{"formula": "BaSrZrSnO6", "sg": "I-4", "xc": "mBJ", "electron effective mass [m_e]": 0.53}
{"formula": "PbSb2O6-type strontium metaantimonate", "sg": "P-31m", "xc": "DFT (PBEsol)", "elastic constant C44 [GPa]": 40.05, "Poisson's ratio (Hill average)": 0.290, "longitudinal speed of sound in a polycrystal [km/s]": 5.430, "transverse speed of sound in a polycrystal [km/s]": 2.953, "elastic Debye temperature [K]": 402.1}
{"formula": "Sr2HfRuO6", "sg": "I4/m", "xc": "DFT (PBEsol)", "density of states within about 0.2 eV of the Fermi level [states/eV per atom]": 0.268, "spin polarisation near the Fermi level [%]": -94.23, "largest spin moment on one atom [μB]": 1.053}
{"formula": "ordered Ga0.2Al0.8As0.6Sb0.4", "sg": "Cm", "case": "neutral native Al interstitial, 30-atom supercell", "xc": "r²SCAN+D3(BJ)", "remark": "doubtful", "net spin moment of the cell [μB]": 0.333, "largest spin moment on one atom [μB]": 0.008}
{"formula": "Fe2GaN3", "sg": "Imm2", "case": "(010) surface plane, slab thickness = 18.9 Å", "xc": "RPBE", "remark": "doubtful", "work function [eV]": 5.45}
{"formula": "Si2GeN4", "sg": "P21/m", "case": "(010) surface plane, slab thickness = 7.4 Å", "xc": "DFT (PBE)", "electron affinity [eV]": 4.67}
{"formula": "D022 VNi3", "case": "(100) surface plane, slab thickness = 3.5 Å", "xc": "DFT (PBE)", "density of states within about 0.2 eV of the Fermi level [states/eV per atom]": 1.594}
{"formula": "alpha-chromium", "case": "(001) surface plane, slab thickness = 12.7 Å", "experiment": "Cr (Im-3m): mean surface energy 2.3 J/m² (at the melting point)", "xc": "vdW-DF2", "remark": "doubtful: it includes the strain energy of another functional's geometry", "surface energy [J/m2]": 2.37}
{"formula": "ScGaO3", "sg": "Pnma", "xc": "DFT (PBEsol)", "volume [Å³/atom]": 10.0}
{"formula": "ordered Ga0.5AlIn0.5O3", "sg": "Cm", "xc": "DFT (PBE)", "electron effective mass [m_e]": 0.28}
{"formula": "TiSnS4", "sg": "Imma", "case": "(110) surface plane, slab thickness = 5.0 Å", "xc": "DFT (PBEsol)", "mean distance to the nearest neighbour [Å]": 2.343, "distance between the film's outermost nuclei [Å]": 3.144, "shortest distance between two atoms [Å]": 2.266}
{"formula": "wurtzite boron nitride", "case": "(11-20) surface plane, slab thickness = 7.7 Å", "xc": "DFT (PBE)", "surface energy [J/m2]": 2.16}
{"formula": "MgGeO3 (magnesium metagermanate)", "sg": "C2/m", "case": "(100) surface plane, slab thickness = 10.7 Å", "xc": "DFT-LDA", "remark": "doubtful: it includes the strain energy of another functional's geometry", "surface energy [J/m2]": 1.20}
{"formula": "rutile ZnF2", "sg": "P42/mnm", "case": "(001) surface, 4.8 Å film", "xc": "HSE06@PBE", "electron affinity [eV]": 3.73}
{"formula": "ordered Si0.5Ge1.5N2O", "sg": "P1", "xc": "DFT (PBE)", "mean distance from Si to its 4 nearest neighbours [Å]": 1.718}
{"formula": "Fe6Co2PtNi3", "sg": "Amm2", "case": "Ru atom occupying a Fe lattice site (site 2 of 3), 16.7% Ru substitution", "xc": "DFT (PBEsol)", "spin polarisation near the Fermi level [%]": -6.57, "net spin moment of the cell [μB]": 16.37, "largest spin moment on one atom [μB]": 2.535}
{"formula": "MnP (manganese phosphide)", "case": "(001)-oriented film, approximately 9 Å thick, with Te on the outermost P sites", "xc": "DFT (PBEsol)", "magnetic moment [μB/atom]": 1.02}
{"formula": "delta-hafnium nitride", "case": "(001) surface plane, slab thickness = 11.2 Å", "xc": "DFT (PBE)", "density of states within about 0.2 eV of the Fermi level [states/eV per atom]": 0.311}
{"formula": "Na4OBr2", "sg": "I4/mmm", "case": "(001) surface plane, slab thickness = 14.5 Å", "xc": "DFT (PBE)", "ionization potential [eV]": 4.03}
{"formula": "YScP2O8", "sg": "I-4m2", "xc": "HSE06 hybrid DFT", "remark": "doubtful: it includes the strain energy of another functional's geometry", "energy of mixing from ScPO4 and YPO4 in the I41/amd structure [meV/atom]": 18.53}
{"formula": "In2CO", "sg": "P3m1", "case": "(11-20) surface plane, slab thickness = 7.4 Å", "xc": "DFT (PBE)", "ionization potential [eV]": 4.90}
{"formula": "MgAlB4", "sg": "Immm", "case": "Ga substituting for Al, 1 in 4", "xc": "DFT-LDA", "density of states within about 0.4 eV of the Fermi level [states/eV per atom]": 0.153}
{"formula": "LaPd2Ge2", "sg": "I4/mmm", "case": "(100) surface plane, slab thickness = 8.7 Å", "xc": "DFT (PBEsol)", "density of states within about 0.2 eV of the Fermi level [states/eV per atom]": 0.630}
{"formula": "Sc2InAlN4", "sg": "P3m1", "case": "(11-20) surface, 3.5 Å film", "xc": "DFT (PBE)", "electron affinity [eV]": 2.71}
{"formula": "CaMgRb2F6", "sg": "Fm-3m", "case": "neutral F vacancy, 30-atom supercell", "xc": "DFT (PBE)", "mean outward shift of the defect site's first shell of neighbours [Å]": 0.024, "largest shift of a host atom [Å]": 0.042}
{"formula": "cooperite (platinum(II) sulfide)", "case": "(101) surface plane, slab thickness = 15.3 Å", "experiment": "bulk PtS (tetragonal, B17, P42/mmc): optical gap 0.8 eV (polycrystal)", "xc": "PBE0@PBE", "calculated smallest direct gap [eV]": 2.156}
{"formula": "ZrSiC2", "sg": "P63mc", "case": "(11-20) surface plane, slab thickness = 8.4 Å", "xc": "DFT (PBE)", "remark": "doubtful: it includes the strain energy of another functional's geometry", "surface energy [J/m2]": 1.29}
{"formula": "InAlSb2", "sg": "P3m1", "case": "(11-20) surface, 6.7 Å film", "xc": "revPBE", "ionization potential [eV]": 4.76}
{"formula": "V4MoWO16", "sg": "C2", "xc": "r2SCAN meta-GGA", "electron effective mass [m_e]": 0.93}
{"formula": "MoO3 (molybdenum trioxide)", "case": "2D form", "xc": "DFT-LDA", "electron affinity [eV]": 7.31}
{"formula": "trigonal Te", "sg": "P3121", "experiment": "a = 4.46, c = 5.93 Å (A8), density 6.24 g/cm³ (hexagonal-rhombohedral, metallic)", "xc": "DFT (PBEsol)", "lattice constant a [Å]": 4.320, "lattice constant c [Å]": 5.953, "density [g/cm³]": 6.607, "mean distance to the nearest neighbour [Å]": 2.910, "shortest distance between two atoms [Å]": 2.910}
{"formula": "Cd2PI", "sg": "P3m1", "case": "(11-20) surface plane, slab thickness = 8.7 Å", "xc": "DFT (PBEsol)", "ionization potential [eV]": 5.29}